Computed values

RPBE run on BiIn2Te [#166], (10-17) surface plane (remark: relaxed again to a volume 9% larger than its try's) finished: O adsorption energy (RPBE) = 0.83 eV, energy of adsorption of CO (GGA-RPBE) = -0.02 eV, RPBE ΔΔE_ads (O − CO) = 0.85 eV
r2SCAN run on ErCo2In [Pmma] (remark: 4f levels left out) finished: computed bandgap = 0.0 eV
r2SCAN run on MoTiN2 [#194], (10-12) surface plane finished: workfunction = 4.2 eV
r2SCAN+rVV10 run on Cu2Ga2Te3Se [C2] finished: mass density = 5.92 g/cm3, E_compound − E_competing phases = 12 meV per atom, energy of cohesion = 3.42 eV per atom
r2SCAN run on NaSr2Ge3O8(OH) [P-1], (100) surface finished: surface energy per unit area = 0.6 J/m2
HSE06 run on Zn3SeS2 [Cc] finished: computed direct gap E_g^dir = 2.90 eV, mass density = 4.48 g/cm3, E_compound − E_competing phases = 6 meV per atom
r2SCAN+D4 run on Y4TeS2 [#166] finished: mass density = 5.10 g/cm3, E_compound − E_competing phases = 40 meV per atom, electronic DOS g(E_F) = 0.34 per eV per atom
r2SCAN+rVV10 run on Mg3Sc4 [#139] finished: Wulff-averaged surface energy = 1.23 J/m2, area fraction of the dominant facet family in the Wulff shape = 27 %, degree of flatness of the equilibrium particle shape = 1.058, crystal elongation from the Wulff construction = 1, equilibrium morphology sphericity = 0.95, formation energy of a 5 nm nanoparticle = 0.202 eV per atom